Simulation summary

Task: estimate the r²SCANh result for bismutocolumbite (BiNbO₄).
Answer: enthalpy of formation -2.30 eV atom⁻¹

Task: estimate the HSE06 hybrid DFT result for Tb7RhI12 (space group R-3).
Answer: enthalpy of formation -1.46 eV atom⁻¹

Task: estimate the r2SCAN meta-GGA result for Ca₂Al₃ (space group R3̄m).
Answer: enthalpy of formation -0.33 eV atom⁻¹

Task: estimate the r²SCAN+rVV10 result for Ge₂TeS₂ (space group Cc).
Answer: enthalpy of formation -0.11 eV atom⁻¹